{"formula": "CuInAl2Ga2O8", "sg": "Imm2", "xc": "evGW0@r²SCAN", "remark": "doubtful: a single step from semilocal orbitals may not be sound here", "theoretical band gap [eV]": 1.09}
{"formula": "PbLaAuSeTe2", "sg": "Cmcm", "xc": "HSE06", "theoretical band gap [eV]": 1.28}